Within PBEsol, triclinic InAlAg$_2$SeS$_3$ (P1, no. 1) is found to have a direction-averaged hole mass m$_h$ (harmonic mean) of 0.413 mₑ, a Voigt–Reuss–Hill shear modulus of 17.64 GPa, an E$_{VRH}$ of 48.50 GPa, a Γ-point frequency of the computational cell's topmost phonon branch of 417.9 1/cm, an enthalpy of mixing ΔH$_{mix}$ from the C2 end members Ag$_2$In$_2$SeS$_3$ and Ag$_2$Al$_2$SeS$_3$ of 1.646 meV per atom and a Hill-averaged Poisson ratio of 0.375.
Within r2SCAN, rhombohedral BiSr$_2$SbO$_6$ (R$\bar{3}$, no. 148) is found to have a direction-averaged hole mass m$_h$ (harmonic mean) of 1.058 mₑ and a Γ-point frequency of the computational cell's topmost phonon branch of 683.8 1/cm.
Within r2SCAN+D3(BJ), tetragonal LaNbS$_4$ (lanthanum niobium sulfide) (I4$_1$/a, no. 88) is found to have a direction-averaged hole mass m$_h$ (harmonic mean) of 1.134 mₑ.
Within HSE06, rhombohedral VTl$_3$Se$_3$S (R3m, no. 160) (remark: doubtful) is found to have a direction-averaged hole mass m$_h$ (harmonic mean) of 0.870 mₑ.
Ge4SSeTe2 (No. 160) was studied in EV93, where its direction-averaged hole mass m$_h$ (harmonic mean) equals 0.369 mₑ.
tetragonal HgPbS$_2$ (mercury lead sulfide) (P$\bar{4}$m2, no. 115) was studied in N12, where its direction-averaged hole mass m$_h$ (harmonic mean) equals 1.070 mₑ.
tetragonal Ba$_4$SSe$_3$ (P4/mmm, no. 123) was studied in MGGAC, where its direction-averaged hole mass m$_h$ (harmonic mean) equals 0.638 mₑ.
Within r2SCAN, orthorhombic HgCd$_2$SSe$_2$ (Cmc2$_1$, no. 36) is found to have a direction-averaged hole mass m$_h$ (harmonic mean) of 0.234 mₑ.